Calculated properties

Formula  Symmetry  System  Theory  Remark  Result
monoclinic hafnium oxide  P2_1/c, monoclinic  complex of Mg incorporated on the Hf sublattice and S incorporated on the O sublattice, charge-state-specific ground-state geometry  DFT-HSE06  not checked against measurements  change in defect formation energy at -1.5% volumetric strain under hydrostatic deformation, charge state 0 163 meV; change in defect formation energy at +1.5% volumetric strain under hydrostatic deformation, charge state 0 -140 meV; change in defect formation energy at -2% biaxial strain in the (001) plane for charge state 0 302 meV; change in defect formation energy at +2% biaxial strain in the (001) plane for charge state 0 -352 meV; change in defect formation energy at +1% strain under uniaxial stress along [100], charge state 0 -140 meV
α-alumina  R-3c, rhombohedral  complex of F incorporated on the O sublattice and Zr incorporated on the Al sublattice, charge-state-specific ground-state geometry  DFT-HSE06  the spin is unsure; not checked against measurements  change in defect formation energy at -1.5% volumetric strain under hydrostatic deformation, charge state 0 408 meV; change in defect formation energy at +1.5% volumetric strain under hydrostatic deformation, charge state 0 -401 meV; change in defect formation energy at -2% biaxial strain in the (001) plane for charge state 0 555 meV; ΔE_form (-1% strain, uniaxial stress ∥ [100], q = 0, most stable orientation) 48 meV; ΔE_form (+1% strain, uniaxial stress ∥ [100], q = 0, most stable orientation) -200 meV
alpha-quartz silica  -  complex of P incorporated on the Si sublattice and Sn incorporated on the Si sublattice, charge-state-specific ground-state geometry  DFT-HSE06  not checked against measurements  change in charged-state formation energy at E_F = VBM, q = +1, hydrostatic ΔV/V = -1.5% 4 meV; change in charged-state formation energy at E_F = VBM, q = +1, hydrostatic ΔV/V = +1.5% 4 meV; strain-induced shift in formation energy under -2% in-plane biaxial strain on (001), q = +1, E_F = E_VBM -14 meV; strain-induced shift in formation energy under +2% in-plane biaxial strain on (001), q = +1, E_F = E_VBM 40 meV; formation energy at -1% strain under [100] uniaxial stress relative to the unstrained crystal, charge state +1, energetically most favourable orientation, Fermi level at the valence band maximum -40 meV; formation energy at +1% strain under [100] uniaxial stress relative to the unstrained crystal, charge state +1, energetically most favourable orientation, Fermi level at the valence band maximum -13 meV
zinc-blende GaP  F-43m  Sb on Ga's site, in its lowest form at each charge  DFT-HSE06  not checked against measurements  change in charged-state formation energy at E_F = VBM, q = +1, hydrostatic ΔV/V = -1.5% 128 meV; change in charged-state formation energy at E_F = VBM, q = +1, hydrostatic ΔV/V = +1.5% -124 meV; strain-induced shift in formation energy under -2% in-plane biaxial strain on (001), q = +1, E_F = E_VBM 263 meV; strain-induced shift in formation energy under +2% in-plane biaxial strain on (001), q = +1, E_F = E_VBM -64 meV; strain-induced shift in formation energy for charge state q = +1 with E_F at the valence band maximum, uniaxial stress along [110], ε = -1% 96 meV; strain-induced shift in formation energy for charge state q = +1 with E_F at the valence band maximum, uniaxial stress along [110], ε = +1% -30 meV